crystal, space group, system, theory, result
CrSi2-type niobium digermanide, -, -, r²SCAN, temperature coefficient of resistance (TCR) at 300 K 0.37 % per K; electrical resistivity at 77 K 7.4 micro-ohm cm; 8 nm wire resistivity at 300 K along the best of three axes 59 micro-ohm cm; current-weighted average electron MFP ⟨ℓ⟩ at 300 K 4.2 nm; Drude momentum relaxation time at 300 K 7.2 fs; Wiedemann–Franz electronic thermal conductivity at 300 K 13 W/m·K
C3F4, Pbcn, -, r2SCAN+rVV10, average phonon frequency of the C atoms 891 cm⁻¹; average phonon frequency of the F atoms 346 cm⁻¹
calcium metavanadate, "C2/c, No. 15", -, r²SCAN, strongest infrared line wavenumber 655 cm⁻¹; band strength A of the most intense IR absorption 4609 km/mol; infrared intensity sum 9412 km/mol; maximum polar-mode LO frequency ω_LO 1042 cm⁻¹
Ag2InAlSe4, I-4, electrons, r2SCAN + spin-orbit coupling, thermopower S with 1e+18 carriers/cm³ at 900 K -384 uV/K; thermopower S with 1e+19 carriers/cm³ at 900 K -199 uV/K; thermopower S with 1e+20 carriers/cm³ at 900 K -72 uV/K